Simulation summary

* clean W(110) surface after addition of 7.1 F/nm², recoil ejection of W from the surface, kick along the outward normal to the W atom, which has 10 W-W and 2 W-F bonds to the surface and lies 1.55 Å below the highest atom, 0.85 nm² cell at 0 K, one trajectory after a recoil of 11.98 eV, the departing fragment being the kicked atoms with any ligands that hung on them, less any that have broken away: r2SCAN molecular dynamics E_⊥ of the departing fragment at 15.68 fs 10.08 eV, E_⊥ of the departing fragment at 33.09 fs 7.07 eV, E_⊥ of the departing fragment at 51.88 fs 5.71 eV, E_⊥ of the departing fragment at 74.77 fs 4.37 eV, E_⊥ of the departing fragment at 97.65 fs 3.18 eV, E_⊥ of the departing fragment at 127.07 fs 2.03 eV